DFT results

With DFT-PBEsol, we obtain for RuAgCu2 [P2/m] a mass per unit volume of 10.44 g/cm3, a nearest-neighbor distance averaged over all atoms of 2.541 Å, a lattice parameter a of 4.669 Å, a lattice constant b of 2.541 Å, a lattice parameter c of 4.864 Å and a ∠(a, c) of the conventional cell of 112.1 deg. With DFT (LDA), we obtain for LiH4PCO3 [P21/c, #14] (under uniaxial strain of +2.4% in the [010] direction) a calculated E_g^dir of 5.816 eV. With rev-vdW-DF2, we obtain for monoclinic As2Te3 ([001]–[010] shear strain: +4.5%) (remark: doubtful: the gap is so narrow that the bands may be inverted) a conduction-band effective mass of 0.17 m_0. When unstrained As2Te3 (C2/m) is measured, the electron mass is 0.36 m_e (300 K). With DFT-r2SCAN, we obtain for TiC [Cmmm, #65] a heat of formation of -0.23 eV per atom. As measured, TiC (Fm-3m) has a formation enthalpy of -0.9561 eV/atom (298 K). Calculations on CsK2MnSe4 [I-42m] (spins parallel) with B1WC yield a highest spin magnetic moment among all atomic sites of 2.421 μB. With DFT-r2SCAN, we obtain for V5RhCd2 [P-4m2, #115] (keeping the V5RhGa2 lattice) a density of states N(E) averaged over approximately E_F ± 0.2 eV of 1.124 states/eV per atom. Calculations on ScIrSi3 [I4mm] with DFT-r2SCAN yield a density of states N(E) averaged over approximately E_F ± 0.2 eV of 0.281 states/eV per atom. With DFT-r2SCAN, we obtain for CaRh3Sn2 [P6/mmm, #191] a heat of formation of -0.58 eV per atom. With DFT-PBEsol, we obtain for GdAlH6 [R-3m] (on the lattice of PrAlH6) a nearest-neighbor distance averaged over all atoms of 1.809 Å and an average distance from the Gd site to its 12 nearest neighbors of 2.317 Å. With SCAN0, we obtain for In2Ga2AlSb5 [C2221, #20] (+0.5% isotropic strain within the (001) plane) a calculated VBM–CBM gap of 1.15 eV. Calculations on SrPtO3 [P6322] with DFT-HSE06 yield a mass per unit volume of 7.148 g/cm3, a nearest-neighbor distance averaged over all atoms of 2.122 Å, a lattice parameter a of 5.667 Å, a lattice parameter c of 5.524 Å and an average distance from the Sr site to its 6 nearest neighbors of 2.537 Å. With MS-PBEl, we obtain for Nb8Ni3Ru [C2/m, #12] a density of states N(E) averaged over approximately E_F ± 0.4 eV of 0.973 states/eV per atom. With DFT-r2SCAN, we obtain for BaRu2Ga5 [Immm, #71] a heat of formation of -0.37 eV per atom. Calculations on MnV5Cr2 [I4/mmm, #139] (keeping the TiV5Cr2 lattice) with r2SCAN+rVV10 (remark: doubtful) yield a net spin moment of 0.09 μB per atom. Calculations on In2Au2Sn3 [I4/mmm, #139] (under uniaxial strain of +0.5% in the [010] direction) with DFT-r2SCAN yield a density of states N(E) averaged over approximately E_F ± 0.2 eV of 0.389 states/eV per atom. Calculations on Cu6Pd2BiSb [P-6m2] (on the lattice of Cu6In2BiSb) with BLYP (remark: doubtful: the k-mesh, or the interpolation on it, may be too coarse) yield a density of states N(E) averaged over approximately E_F ± 0.2 eV of 0.337 states/eV per atom. With RPA@r2SCAN, we obtain for LiLa2O3H [Immm, #71] a heat of formation of -2.74 eV per atom. Calculations on Ti3GeO [Cmcm, #63] with DFT-r2SCAN yield a mass per unit volume of 5.767 g/cm3, a nearest-neighbor distance averaged over all atoms of 2.210 Å, a lattice parameter a of 3.232 Å, a lattice constant b of 10.34 Å, a lattice parameter c of 8.003 Å and an average distance from the Ti site to its 2 nearest neighbors of 2.137 Å. Calculations on MnNi5Fe2 [I4/mmm, #139] (-3% isotropic strain within the (001) plane) with rev-vdW-DF2+SOC yield a net spin moment of 1.34 μB per atom. Calculations on MgGeN2 [Cm] with vdW-DF-cx (remark: doubtful: it includes the strain energy of another functional's geometry) yield a heat of formation of -0.70 eV per atom. Calculations on Ti2TaSn [P42/mmc] with DFT-PBEsol yield a heat of formation of -0.24 eV per atom. Calculations on IrNi3Cu4 [I4/mmm, #139] (pressurized to 15 GPa) with SevenNet-0 (machine-learned potential) yield a cell volume per atom of 11.1 Å^3/atom. Calculations on ZnCdAs8 [P-1] with r2SCAN-L yield a density of states N(E) averaged over approximately E_F ± 0.2 eV of 0.058 states/eV per atom. With SevenNet-l3i5 (machine-learned potential), we obtain for Cd5S3SeTe [R3m, #160] an elastic constant C44 of 25.70 GPa, a Hill-averaged Poisson ratio of 0.333, a polycrystalline longitudinal sound velocity of 3.903 km/s, a transverse acoustic velocity v_T in polycrystalline form of 1.952 km/s and a Debye temperature from elastic constants of 229.7 K.